When interstitial Ti in zinc-blende GaAs (F-43m) (charge +2, spin 1, about C3v symmetry) is calculated with DD-PBE0 on HSE06 geometries, the total spin population on the As atoms is 0.29 electrons, the total spin population on the Ga atoms is 0.18 electrons and the total spin population on the Ti atoms is 1.53 electrons.